Calculated properties

compound; space group; system; method; cell length a [Å]; lattice parameter c [Å]; average bond length at the dopant site (9 nearest neighbors) [Å]; ΔV/V (per-atom volumes) [%]
USbTe; P4/nmm; Hf_U center, site fraction 1/8; PBEsol; 4.230; 8.804; 3.071; -1.080